DFT results

| Compound | Space group | Case | Functional | Remark | Volume per atom [Å³ per atom] |
|---|---|---|---|---|---|
| Sc₆Ru₄FeCo | Pmma, No. 51 | 2/2 superlattice | PET-OMat-S (machine-learned potential) | - | 16.3 |
| AgCu₃Au₃In | P-6m2, No. 187 | 3/3 superlattice | PBEsol | - | 15.5 |
| Ti₂Al₃Pt₃ | R-3m, No. 166 | 2/2 superlattice | r2SCAN+SOC | - | 15.2 |
| AlGaSSe₂ | Pmm2, No. 25 | 2/2 superlattice | HSE06 | - | 27.7 |
| WRh₂Co | Ama2, No. 40 | - | SevenNet-0 (machine-learned potential) | - | 13.7 |
| PdAu | P-3m1, No. 164 | 3/3 superlattice | PBEsol | - | 16.0 |
| VRuCoPt | Pmmm | - | PBEsol | - | 12.7 |
| WV₂Re₂Al | Pm, No. 6 | 2/2 superlattice | r2SCAN+SOC | - | 14.8 |
| Pt₂Al | I4/mmm, No. 139 | - | HSE06 | - | 14.5 |
| Nb₂Co₄AlGa | P4/nmm, No. 129 | 2/2 superlattice | PBEsol | - | 12.7 |
| BaSrMg₂P₂H₂ | P3m1, No. 156 | 2/2 superlattice | r²SCAN | - | 20.2 |
| Zr₂Ti₂Ag | Cmme, No. 67 | 2/2 superlattice | MACE-MPA-0 (machine-learned potential) | doubtful: it relaxed to a cell whose proportions differ from the given one's by over 8% | 19.7 |
| LaYPt₄Ga₄ | P4/nmm, No. 129 | 2/2 superlattice | SevenNet-0 (machine-learned potential) | - | 19.3 |
| PdAuSn₈ | P2/c, No. 13 | 2/2 superlattice | r²SCAN | - | 24.8 |
| dinickel nitride | Pnnm, No. 58 | - | PBEsol | - | 9.3 |
| Hf2TaNbSi2 | Pma2 | 1 + 1 superlattice | r²SCAN | - | 17.2 |